Simulation summary

Calculations on the etch step (*Ge)(*GeH)2Ge(CH3) + HF(g) → (*Ge)(*GeH)GeF(CH3) + *GeH2 (HF breaking the Ge-Ge chain bond) on Ge(110) surface with each topmost Ge atom bonded to one H atom (1.36 nm² supercell) with r²SCAN+rVV10 yield a ΔE_ZPE, adsorbed reactant to TS of -0.11 eV, a ZPE correction to the transition-state energy relative to the separated reactants of -0.06 eV, a ZPE correction to E_ads (before reaction) of 0.05 eV and a zero-point energy correction to the reaction energy relative to the separated reactants of 0.03 eV. With r²SCAN+rVV10, we obtain for the etch step (*Si)2(*SiCl)SiCl + ClF(g) → (*Si)2SiClF + *SiCl2 (ClF breaking the Si-Si dimer bond) on Cl-Si(100) surface (2×1, 1 Cl on each dimer atom) (1.18 nm² supercell) a ΔE_ZPE, adsorbed reactant to TS of -0.01 eV, a ZPE correction to the transition-state energy relative to the separated reactants of 0.01 eV and a ZPE correction to E_ads (before reaction) of 0.02 eV. With r²SCAN+rVV10, we obtain for the reaction O-AlMe(OiPr)* + N2O → O-Al(OMe)(OiPr)* + N2 (oxidant's insertion; following O-H* + AlMe2(OiPr) → O-AlMe(OiPr)* + CH4; the grafted Al is bonded to one O and one OH of the surface) on α-cristobalite SiO2(101) with 4.9 single silanols per nm² (1.63 nm² cell) a change in zero-point energy from the adsorbed initial state to the transition state of -0.07 eV, a zero-point energy correction to the transition-state energy relative to the separated reactants of -0.05 eV, a ZPE correction to E_ads (before reaction) of 0.02 eV and a zero-point contribution to the reaction energy, with reactants and products each at infinite separation of 0.02 eV.